Calculated properties

When BaCu2GeS4 (space group P3_121, No. 152) is calculated with r2SCAN with spin–orbit coupling, the intrinsic Seebeck coefficient along the a axis at 900 K is -488 uV/K and the intrinsic Seebeck coefficient along the c axis at 900 K is -766 uV/K.
When BaPd3Zn2 (space group P6/mmm, No. 191) is calculated with DFT (r2SCAN), the phonon cutoff energy is 31 meV.
We ran DFT (r2SCAN) on La6NiGe2S14 (space group P3, No. 143) (T = 300 K) and found that its phonon frequency below which 50% of the heat is carried for a grain size of 100 nm is 40 cm⁻¹ and its phonon frequency below which 90% of the heat is carried for a grain size of 100 nm is 80 cm⁻¹.
When K3GaO3 (space group C2/m, No. 12) is calculated with DFT (r2SCAN), the largest phonon frequency in the Brillouin zone is 670 cm⁻¹, the highest longitudinal-optic mode frequency at the Brillouin zone centre is 670 cm⁻¹, the average phonon frequency ⟨ω⟩ is 245 cm⁻¹, the θ_D (from mean phonon frequency) is 471 K, the maximum phonon gap is 79 cm⁻¹ and the E_ZPE is 45.7 meV/atom.
We ran DFT (r2SCAN) on SrMg2Pt (space group Cmcm, No. 63) (remark: without LO-TO splitting) and found that its maximum zone-center phonon frequency (no LO-TO splitting) is 273 cm⁻¹.
When potarite (PdHg) is calculated with DFT (r2SCAN), the Pd root mean square displacement (1D RMSD) at 0 K is 0.041 angstrom and the Hg root mean square displacement (1D RMSD) at 0 K is 0.034 angstrom.
When calcium orthotellurate (space group R-3, No. 148) is calculated with DFT (r2SCAN), the centroid of the Ca-projected phonon DOS is 239 cm⁻¹, the centroid of the Te-projected phonon DOS is 258 cm⁻¹ and the centroid of the O-projected phonon DOS is 432 cm⁻¹.
We ran DFT (r2SCAN) on LaAgTa2O7 (space group I-4m2, No. 119) (remark: signs depend on the cell's orientation) and found that its ionic Pockels coefficient r51 is -1.55 pm/V and its ionic Pockels coefficient r13 is -1.16 pm/V.